Simulation summary

crystal & space group & system & theory & remark & E$_{vac}$ − E$_{CBM}$ [eV] \\
\hline
InNOZn(010) surface & No. 26 & 5.8 Å slab & optB88-vdW & doubtful: the cells may differ in a second way, such as a distortion that only some of them made, so their differences needn't come from the stated change & 4.84 \\
SrZnO$_2$ (strontium zinc oxide) & No. 166 & (11$\bar{2}$0) facet, 7.6 Å slab & HSE06 hybrid DFT & - & 1.90 \\
KAs (potassium arsenide) & No. 19 & (001) facet, 5.8 Å slab & HISS & - & 0.90 \\
K2NiF4-type Ca$_2$O$_4$Si(100) surface & - & 7.1 Å slab & r2SCAN+D3(BJ) & - & 1.08 \\
MgSn4ZnO6 & Cm & sheet, 1 layer & rVV10 & doubtful & 2.85 \\
BaCaSi & Pnma & (100) surface, 4.2 Å film & HSE06 hybrid DFT & - & 1.83 \\
AgAsGa$_2$Se$_2$(100) surface & No. 119 & 4.0 Å slab & GGA-PBEsol & - & 4.31 \\
BaCuSbSe$_3$(010) surface & No. 11 & 4.1 Å slab & HISS & - & 2.53 \\
Pb$_3$Sn$_2$Se$_5$ (lead tin selenide) & - & (010) film, t$_{film}$ ≈ 9 Å, surface ∥ parent {100}_cubic & GGA-PBEsol & - & 3.82 \\
MgI$_2$ (magnesium iodide) & No. 156 & sheet, 4L & rVV10 & - & 3.16 \\
BrSbSr$_2$(110) surface & No. 141 & 9.2 Å slab & HISS+SOC & - & 2.45 \\
CsAgCl$_2$ (cesium silver chloride) & No. 129 & (100) facet, 12.4 Å slab & HSEsol & - & 2.57 \\
Mo$_4$S$_5$Se$_5$W & No. 8 & sheet, 1-layer & EV93 & doubtful & 3.64 \\
OS$_2$Sb$_2$(110) surface & No. 36 & 14.8 Å slab & GGA-PBEsol & - & 4.07 \\
Ba$_2$Cl$_2$PTl(11$\bar{2}$0) surface & No. 187 & 6.6 Å slab & r2SCAN meta-GGA & - & 2.41 \\
Sr$_4$PbS$_5$ (strontium lead sulfide) & No. 87 & (110) facet, 20.0 Å slab & HSE06 hybrid DFT & - & 1.15 \\
K2OsBr6 & C2/m & (110) surface, 5.9 Å film & mBEEF & - & 5.44 \\
BiVO4 & Pbcn & (010) surface, 11.9 Å film & DFT-LDA & - & 5.21 \\
Rb$_2$NiBr$_5$ (rubidium nickel bromide) & No. 107 & (100) facet, 14.9 Å slab & GGA-PBEsol & - & 5.61 \\
BaCu$_2$S$_2$ (barium copper sulfide) & No. 62 & (001) facet, 15.3 Å slab & GGA-PBEsol & - & 2.01 \\
Hf2N2Se & Immm & (100) surface, 7.1 Å film & r2SCAN meta-GGA & - & 2.42 \\
Co$_{2}$CuSrF$_{8}$ & Cmmm, #65 & (010) face, 10.8 Å slab & HSE06 hybrid DFT & - & 4.87 \\
Bi$_2$O$_6$Se(110) surface & No. 68 & 10.7 Å slab & SCAN+rVV10 & - & 3.85 \\
Hf2S3Se & - & Te substituting for Se in a sheet, 1 in 6 & r2SCAN meta-GGA & - & 5.13 \\